DFT-r2SCAN run on one additional Ar atom incorporated in an amorphous TiSi matrix, mean over cells (remark: not checked against measurements; the chain of hops may not join up in DFT; a learned potential made the glass) finished: zero-point correction to the activation energy of permeation (from Ar gas) = 0.04 eV